Task: estimate the r²SCAN result for La5Zn2Ga5 [C2/m].
Answer: plasma energy 2.45 eV, Fermi velocity v_F (rms) 3.22 ×10⁵ m/s, product of resistivity and mean free path 28.4 ×10⁻¹⁶ Ω m², minimum plasma frequency 2.08 eV, ħω_p (max) 2.64 eV and resistivity scaling figure of merit ρλ for the best axis 25.6 ×10⁻¹⁶ Ω m²

Q: What does r²SCAN give for ordered Sr0.25Ca0.75Ni2 [R3m]?
A: The average QTAIM atomic volume of Sr is 16.2 Å^3, the average QTAIM atomic volume of Ca is 12.5 Å^3 and the average QTAIM atomic volume of Ni is 16.4 Å^3.